[optB88-vdW] AlInSSe₅Zn₃ (R3): electron effective mass m* = 0.14 m_e
[r2SCAN+rVV10] GeSb4STe6 (P-3m1) (remark: doubtful: the gap is so narrow that the bands may be inverted): electron effective mass m* = 0.12 m_e
[HLE16] Ag₂CdGeS₃Se (Cm): electron effective mass m* = 0.27 m_e
[TASK] KLiO (R3m): electron effective mass m* = 0.60 m_e
[DFT-PBEsol] KAuF6 (R-3) (remark: doubtful: two programs disagree under PBEsol): electron effective mass m* = 4.73 m_e
[DFT (LDA)] AsBr₂Cd₂S₄Sb (Cm) (remark: doubtful): electron effective mass m* = 0.35 m_e
[DFT-r2SCAN] Be₇CdS₅Se₃ (P3m1): electron effective mass m* = 0.53 m_e
[DFT-PBEsol] Na8Se3O (Pm-3m): electron effective mass m* = 0.24 m_e
[rSCAN] CsKRb₂S₂ (P-4m2): electron effective mass m* = 0.35 m_e
[DFT-PBEsol] Br₂INbO (C2/m): electron effective mass m* = 2.10 m_e
[rVV10] HfSn2S5Se (P3m1): electron effective mass m* = 0.48 m_e
[DFT-PBEsol] La2CF2 (P-3m1): electron effective mass m* = 0.67 m_e
[r2SCAN+D3(BJ)-ATM] BaMgS2O8 (R-3): electron effective mass m* = 0.49 m_e
[r2SCAN+D3(BJ)-ATM] LaNaSSe₂Sr (Cmcm): electron effective mass m* = 0.62 m_e
[DFT (LDA)] Cd₃LiNaO₄ (Cm): electron effective mass m* = 0.17 m_e
[DFT-r2SCAN] Al₇P₅Sb₂ (R3m): electron effective mass m* = 0.34 m_e
[mTASK] InOSe₂Y (P4/nmm): electron effective mass m* = 2.10 m_e
[DFT (LDA)] Ag₂Se₂Sr (P-3m1): electron effective mass m* = 0.07 m_e
[DFT-PBEsol] AlN₃W (P2₁/m): electron effective mass m* = 0.64 m_e
[DFT (LDA)] SSiTe (I2₁2₁2₁): electron effective mass m* = 0.50 m_e
[SOGGA] O₆V₂Zn (Amm2): electron effective mass m* = 1.52 m_e
[vdW-DF-C09] Br₆Ge₂Sr (C2/m): electron effective mass m* = 0.57 m_e
[DFT-r2SCAN] Al₃AsInSb₃ (R3m) (remark: doubtful: the gap is so narrow that the bands may be inverted): electron effective mass m* = 0.08 m_e
[HSE12s] InO₆RuSr₂ (Fm-3m) (remark: not the ground state): electron effective mass m* = 1.68 m_e